Calculated properties

crystal & symmetry & system & theory & average outward relaxation of the first-neighbor shell around the defect [angstrom] & greatest distance moved by any host atom [angstrom] \\
\hline
tetragonal antiperovskite Li2HOCl & - & neutral V(H), 40 atoms/cell & r2SCAN+D3(BJ) & 0.115 & 0.120 \\
WMo3S4Se4 & P-6m2 & neutral Se-on-S antisite (site 2 of 2), 36-atom cell & HSE06+D3 & 0.040 & 0.045 \\